Task: estimate the DFT-HSE06 result for NbVB6 [Cm].
Answer: compression modulus 279 GPa

Q: What does PET-OMat-S (machine-learned potential) give for dimagnesium silicide (Mg2Si) [Fm-3m]?
A: The compression modulus is 61 GPa.
Experiment gives Mg2Si (Fm-3m) a bulk modulus of 55 GPa (Voigt average from measured stiffnesses).

Q: What does DFT-PBEsol give for Ir7Sb [Fm-3m]?
A: The compression modulus is 337 GPa.

Task: estimate the MACE-MPA-0 (machine-learned potential) result for RuNiCoGa [F-43m].
Answer: compression modulus 195 GPa

Task: estimate the MACE-MPA-0 (machine-learned potential) result for W4Cr9 [R-3m].
Answer: compression modulus 195 GPa

Task: estimate the PET-OMat-S (machine-learned potential) result for Ti2MnFe [Pm-3m].
Answer: compression modulus 175 GPa

Task: estimate the DFT-r2SCAN result for Ba3HfZr2As6 [C2/m].
Answer: compression modulus 68 GPa

Q: What does PET-OMAD-S (machine-learned potential) give for NbZr5N5 [C2/m]?
A: The compression modulus is 213 GPa.

Task: estimate the SevenNet-l3i5 (machine-learned potential) result for Hf6HgBi2 [P-62m] (remark: doubtful: it relaxed to a cell whose proportions differ from the given one's by over 8%).
Answer: compression modulus 115 GPa

Task: estimate the MACE-MPA-0 (machine-learned potential) result for ordered Mg0.75Zn0.125Cd0.125Ni [Cmmm] (remark: doubtful: it relaxed to a cell whose proportions differ from the given one's by over 8%).
Answer: compression modulus 92 GPa

Task: estimate the DFT-PBEsol result for Sc4Ag2LiAl [R-3m].
Answer: compression modulus 73 GPa

Task: estimate the DFT (LDA) result for LaRuMnSi2 [I-4m2] (remark: doubtful).
Answer: compression modulus 136 GPa